tetragonal Sr2MgZnP2F2 (space group P-4m2, no. 115) (superlattice with 1/1 periodicity) was studied in mBJ, where its strong-absorption onset (α = 10 μm⁻¹) equals 3.713 eV, its R at 589 nm equals 18.50 %, its refractive index n (λ = 589 nm) equals 2.510, its extinction coefficient κ (λ = 589 nm) equals 0.000, its refractive index n (λ = 193 nm) equals 1.265 and its extinction coefficient κ (λ = 193 nm) equals 2.276.
tetragonal Pb2SeS (space group P4/mmm, no. 123) (superlattice with 1/1 periodicity) was studied in r²SCAN+rVV10, where its volume per atom equals 28 Å3/atom.
monoclinic Ti2AgAu (space group P2/m, no. 10) (superlattice with 4/4 periodicity) was studied in GGA-PBEsol, where its enthalpy of formation equals -0.2 eV/atom.
tetragonal SrMgCu2 (space group P4/mmm, no. 123) was studied in LDA, where its N(E) within ~0.4 eV of E_F equals 0.436 states/eV per atom.
Within r²SCAN, monoclinic YScTi4Co2 (space group Pm, no. 6) (superlattice with 1/1 periodicity) is found to have an enthalpy of formation of -0.1 eV/atom.
B2 VRu (space group Pm-3m, no. 221) was studied in GGA-PBEsol, where its N(E) within ~0.4 eV of E_F equals 1.616 states/eV per atom.
tetragonal Sr4CuAuBi2 (space group P4/nmm, no. 129) (superlattice with 2/2 periodicity) was studied in r²SCANh, where its computed E_gap equals 0.7 eV.
hexagonal Mg2NiAl (space group P63/mmc, no. 194) was studied in r²SCAN, where its theoretical density equals 3.358 g/cm^3, its mean nearest-neighbour distance equals 2.634 Å, its unit cell dimension a equals 4.254 Å, its unit cell dimension c equals 8.474 Å and its average distance from Ni to its 11 nearest neighbors equals 2.730 Å.
Within GGA-PBEsol, MgCdAt4 (space group P2221) (4 + 4 superlattice) is found to have a volume per atom of 43 Å3/atom.
Ti2Fe3As2 (space group R3m) was studied in RPA@r²SCAN, where its enthalpy of formation equals -0.5 eV/atom.
Within PBEsol+DMFT, VCrN (space group P31m) (1 + 1 superlattice) is found to have a largest lasting magnetic moment of any d shell in the paramagnetic regime of 0.386 Bohr magnetons, a maximum short-time (τ = 0) d-shell moment of 2.032 Bohr magnetons and a QP mass enhancement of 1.401.
Within optB86b-vdW, orthorhombic TaSi2 (space group Fddd, no. 70) is found to have a N(E) within ~0.4 eV of E_F of 0.283 states/eV per atom.
Within MACE-MPA-0 (machine-learned potential), monoclinic Ba2SrMgSe2S2 (space group Pm, no. 6) (superlattice with 1/1 periodicity) is found to have a volume per atom of 30 Å3/atom.
An isolated sheet of Ti2PSe2 (180°-twisted bilayer, Se-on-P stacking) was studied in rVV10, where its N(E) within ~0.2 eV of E_F equals 0.427 states/eV per atom and its interlayer binding energy E_b of the two sheets equals 0.460 J m-2.
Within SevenNet-0 (machine-learned potential), hexagonal Ti6AlSn (space group P-6m2, no. 187) (superlattice with 1/1 periodicity) is found to have an enthalpy of formation of -0.3 eV/atom.
Within r²SCAN+D3(BJ), monoclinic TiCl2Br2 (space group P2/c, no. 13) is found to have an enthalpy of formation of -1.7 eV/atom.
Within GGA-PBEsol, monoclinic LiAgP2 (space group Cc, no. 9) is found to have an enthalpy of formation of -0.2 eV/atom.
Within r²SCAN, Ti6HfAl (space group P-6m2) (1 + 1 superlattice) is found to have a N(E) within ~0.4 eV of E_F of 0.977 states/eV per atom.
monoclinic BiSbNb2O8 (space group Cm, no. 8) (superlattice with 1/1 periodicity) was studied in SevenNet-l3i5 (machine-learned potential), where its volume per atom equals 15 Å3/atom.
Within PET-MAD-S 1.6 (machine-learned potential), orthorhombic VMoGe4 (space group Cmme, no. 67) (superlattice with 2/2 periodicity) is found to have a volume per atom of 15 Å3/atom.
tetragonal MoWB (space group P4/mbm, no. 127) (superlattice with 1/1 periodicity) was studied in LDA, where its N(E) within ~0.4 eV of E_F equals 0.597 states/eV per atom.
orthorhombic V2IrRh (space group Cmmm, no. 65) (superlattice with 2/2 periodicity) was studied in r²SCAN+SOC, where its enthalpy of formation equals -0.5 eV/atom.
Within AM05, tetragonal Zr2FeZn (space group P4/mmm, no. 123) is found to have an enthalpy of formation of -0.2 eV/atom.
tetragonal LaAg2Pb2 (space group I4/mmm, no. 139) was studied in PET-OMat-S (machine-learned potential), where its volume per atom equals 27 Å3/atom.